{"formula": "W3MoS5TeSe2", "sg": "Pm, monoclinic", "xc": "PBE", "remark": "doubtful: it includes the strain energy of another functional's geometry", "energy of mixing from W3MoS5Se3 and W3MoS5Te3 in the Pm structure [meV/atom]": 0.954}